At the r²SCAN level, a neutral Mo monovacancy (site 1 of 2) in AlMo2WN4 (space group P3m1, No. 156) (calculated in a cell of 32 atoms) shows an average displacement of first-nearest-neighbor atoms away from the defect site of 0.068 Å and a maximum atomic displacement in the host lattice of 0.437 Å.
According to r²SCAN, a neutral Sb monovacancy in RuZr5Sb3 (space group P63/mcm, No. 193) (calculated in a cell of 36 atoms) has an average displacement of first-nearest-neighbor atoms away from the defect site of -0.022 Å and a maximum atomic displacement in the host lattice of 0.226 Å.
At the r²SCAN level, a neutral Ni monovacancy (site 2 of 4) in Ni8LaCa3 (space group R3m, No. 160) (calculated in a cell of 36 atoms) shows an average displacement of first-nearest-neighbor atoms away from the defect site of 0.085 Å and a maximum atomic displacement in the host lattice of 0.135 Å.
According to r²SCAN, neutral antisite Zr on the Pd sublattice (site 2 of 3) in Pd5Zr3 (space group P4/mmm, No. 123) (calculated in a cell of 32 atoms) has an average displacement of first-nearest-neighbor atoms away from the defect site of 0.072 Å and a maximum atomic displacement in the host lattice of 0.263 Å.
According to r²SCAN, neutral antisite Nb on the vanadium sublattice in VWNb3C5 (space group R3m, No. 160) (calculated in a cell of 40 atoms) has an average displacement of first-nearest-neighbor atoms away from the defect site of 0.054 Å and a maximum atomic displacement in the host lattice of 0.163 Å.
According to r²SCAN, a neutral Fe-on-Ba antisite in Ba2FeTaO6 (space group P4/mmm) (30-atom cell) (remark: not the ground state) has an average displacement of first-nearest-neighbor atoms away from the defect site of -0.007 Å and a maximum atomic displacement in the host lattice of 0.263 Å.
According to r²SCAN, a neutral Nb vacancy in Nb3W (space group R-3m) (32-atom cell) has an average displacement of first-nearest-neighbor atoms away from the defect site of -0.093 Å and a maximum atomic displacement in the host lattice of 0.122 Å.
At the r²SCAN level, a neutral S monovacancy (site 2 of 2) in Sc2KRbS4 (space group P-6m2, No. 187) (calculated in a cell of 32 atoms) (remark: doubtful: the cells may be in different spin or electronic states, so their differences needn't come from the stated change) shows an average displacement of first-nearest-neighbor atoms away from the defect site of 0.087 Å and a maximum atomic displacement in the host lattice of 0.087 Å.
According to r²SCAN, a neutral Ge monovacancy in Fe2La2GeSi (space group P4mm, No. 99) (calculated in a cell of 24 atoms) has an average displacement of first-nearest-neighbor atoms away from the defect site of 0.004 Å and a maximum atomic displacement in the host lattice of 0.165 Å.
According to r²SCAN, neutral antisite Pt on the Pd sublattice (site 1 of 2) in Pd3PtTe8 (space group C2/m, No. 12) (calculated in a cell of 36 atoms) has an average displacement of first-nearest-neighbor atoms away from the defect site of -0.021 Å and a maximum atomic displacement in the host lattice of 0.029 Å.
According to HSE06, a neutral Pt vacancy (site 2 of 2) in Ti3Pt2NiSi3 (space group P3m1) (36-atom cell) has an average displacement of first-nearest-neighbor atoms away from the defect site of -0.142 Å and a maximum atomic displacement in the host lattice of 0.313 Å.
At the r²SCAN level, a neutral Ni monovacancy (site 2 of 2) in IrNi2MgO6 (space group R3, No. 146) (calculated in a cell of 40 atoms) (remark: doubtful) shows an average displacement of first-nearest-neighbor atoms away from the defect site of 0.156 Å and a maximum atomic displacement in the host lattice of 0.165 Å.
According to r²SCAN, a neutral Al monovacancy (next to 9 Al and 3 Cu) in Al5Cu2 (space group R-3m, No. 166) (calculated in a cell of 49 atoms) has an average displacement of first-nearest-neighbor atoms away from the defect site of -0.026 Å and a maximum atomic displacement in the host lattice of 0.056 Å.
According to r2SCAN+D3(BJ), a neutral Sb monovacancy in antimony phosphide (space group P-1, No. 2) (calculated in a cell of 36 atoms) (remark: doubtful: the result may have an error that comes from the set-up or the analysis) has an average displacement of first-nearest-neighbor atoms away from the defect site of -0.798 Å.
According to HSE06, neutral antisite S on the Te sublattice (next to 1 Hg and 3 Zn) in Zn4HgS2Te3 (space group Cm, No. 8) (calculated in a cell of 30 atoms) has an average displacement of first-nearest-neighbor atoms away from the defect site of -0.218 Å and a maximum atomic displacement in the host lattice of 0.234 Å.
At the rVV10 level, a neutral S vacancy (site 2 of 8) in WMo2SnS8 (space group P3m1) (36-atom cell) shows an average displacement of first-nearest-neighbor atoms away from the defect site of 0.043 Å and a maximum atomic displacement in the host lattice of 0.147 Å.